Ag$_2$CuSbTe$_4$ in I$\bar{4}$2m by Ziman's formula (on r2SCAN's electron-phonon coupling, with PBEsol's spin-orbit correction) => temperature coefficient of the phonon-limited resistivity at 300 K (r2SCAN, with any spin-orbit correction) 0.341 % per K
chalcopyrite CuAlTe$_2$, gap: HSE06, wavelength: 1550, thickness: 500 by r2SCAN with independent particles and HSE06's gap => difference in optical absorption threshold between polarizations 0.07 eV, abs. coeff. (1550 nm) 0.00 per μm, photovoltaic efficiency limit for an absorber thickness of 500 nm 15.7 %, high-frequency dielectric constant ε$_∞$ in the independent-particle approximation 7.96
MnGaGe in P4/nmm by DFT-r2SCAN => average volume per atom 16 Å^3/atom
Ca3YZn4 in P4/mmm by r2SCAN, at 300 K with vibrations => mean atomic volume at T = 300 K (r²SCAN, lattice vibrations included) 24.33 Å^3/atom
CsGaS$_2$-mC16 by Boltzmann equation in r2SCAN => off-diagonal share of the lattice thermal conductivity at 300 K from r2SCAN Boltzmann transport 6.00 %, κ$_L$ anisotropy (max/min) at 300 K from the r²SCAN phonon BTE 7.76, κ$_{lat}$ along the lowest-conductivity axis (T = 300 K, BTE, r²SCAN) 0.46 W/m·K, average relative linewidth ⟨Γ/ω⟩ at 300 K from the r2SCAN phonon Boltzmann equation 4.80 %, Tr(κ$_L$)/3 at 300 K from DFT (r2SCAN) and the Boltzmann transport equation 1.50 W/m·K
Sr$_2$Co(BO$_3$)$_2$ in C2/m by r2SCAN+U => K$_0$ 111 GPa
Ti$_6$VO$_{12}$ in R$\bar{3}$, (31$\bar{4}$2)-oriented surface by DFT-r2SCAN => vacuum work function 3.9 eV
RbLaS4 in P4/nbm, #125, temperature: 900, bands: hse06, carriers: holes, doping: 19 by phonons at Γ and the response to a field (r2SCAN) => static dielectric constant used in AMSET 9.1, effective polar optical phonon energy 23 meV